Calculated properties

A nanosheet of Janus SnSSe (P3m1) (4-layer) was studied in PBE+D3, where its cleavage energy equals 0.31 J/m2.

A nanosheet of LaTe₃ (lanthanum tritelluride) (Cmcm) (1 ML) was studied in PBE+D3(BJ), where its cleavage energy equals 0.52 J/m2.

A sheet of Sb2Te3 (R-3m) (1 layer) was studied in PET-MAD-S 1.6+D3(BJ) (machine-learned potential), where its cleavage energy equals 0.36 J/m2.

A nanosheet of Sn₂AsPCl₂ (Pm) (3-layer) was studied in rVV10, where its cleavage energy equals 0.47 J/m2.

Within r2SCAN+rVV10, a nanosheet of Nb₂S₅ (Pmmn) (1 ML) is found to have a cleavage energy of 0.23 J/m2.

A nanosheet of ZrSnS₄ (P2/m) (2-layer) was studied in PBE+D3(BJ), where its cleavage energy equals 0.37 J/m2.

A nanosheet of ZrSeTe (P3m1) (3-layer) was studied in PBE+D3(BJ), where its cleavage energy equals 0.51 J/m2.

A nanosheet of Hf₂P₃I₃ (Pm) (3-layer) was studied in PBE+D3(BJ) (remark: doubtful: differences from other cells or methods may come from unequal k-meshes, smearings or other settings), where its cleavage energy equals 0.47 J/m2.

Within PBE+D3(BJ), a sheet of CdZnCl4 (C2/m) (1 layer) is found to have a cleavage energy of 0.19 J/m2.

Within LDA, a nanosheet of In₂SeS (P3̄m1) (2-layer) is found to have a cleavage energy of 0.19 J/m2.

A nanosheet of WO₂Br₂ (tungsten dioxydibromide) (Pmma) (1 ML) was studied in rev-vdW-DF2, where its cleavage energy equals 0.11 J/m2.

Within r2SCAN+rVV10, a sheet of MoSeTe (P63mc) (1 layer) is found to have a cleavage energy of 0.39 J/m2.